DFT results

## Sn3GeO8 (Immm), +1.5% uniaxial strain along [010]
PBE results
longest center-to-vertex distance in the Sn coordination polyhedron: 2.117 Å
average Poisson strain: -0.183 %

## BaCuGaP2 (I-4m2), +1.12% [100]/[001] shear strain
PBE results
mean distance to the closest neighbouring atom: 2.630 Å
minimum first-shell coordination distance d_min of Ga: 2.441 Å
longest center-to-vertex distance in the Ga coordination polyhedron: 2.483 Å

## Pb4PtO6 (R-3c)
HSE06@PBE results
computed VBM–CBM gap: 1.3 eV

## CuNi3 (I4/mmm), under an applied pressure of 6 GPa
PBE results
total magnetic moment per atom: 0.4 μB per atom

## Ta2Nb3N5 (P-6m2), under biaxial strain of +2.4% in the (0001) plane
PBEsol results
elastic strain energy: 28.51 meV atom⁻¹
average of the two in-plane principal stresses (tension taken as positive): 17.32 GPa

## ZrTiO4 (P-4m2), at 2 GPa
mBJ results
remark: doubtful
m_e*: 1.54 m₀

## K2Sb2Al2O7 (P-3m1), +3.6% [1-100]/[0001] shear strain
r2SCAN+D3(BJ)-ATM results
elastic strain energy: 0.926 meV atom⁻¹
σ_shear: 0.492 GPa

## ScAlO3 (Cm), -1.6% uniaxial strain along [100]
LDA results
computed VBM–CBM gap: 3.0 eV

## TaNbO5 (P2_1/m)
PBEsol results
m_e*: 0.61 m₀

## PbSi7C4 (P3m1)
PET-MAD-S 1.6 (machine-learned potential) results
remark: doubtful: it includes the strain energy of another functional's geometry
heat of formation: 0.2 eV per atom

## CaSrZr2O6 (Cmmm)
rigid-ion Morse (force field) results
remark: without LO-TO splitting
top zone-centre optical mode: 880 cm^-1

## FePt2Ni (Pmmm)
PBEsol results
V/N: 13 Å³ per atom